DFT results

* cubic BN (boron nitride) (F-43m), Sc_B defect, charge state 0: DFT-r2SCAN (remark: such values missed their lab check, which had only other elements) initial-state B 1s binding-energy shift from the perfect crystal (mean over 11 atoms 2.6 Å from the defect's centre) 0.03 eV, initial-state B 1s binding-energy shift from the perfect crystal (one atom 5.1 Å from the defect's centre) -0.12 eV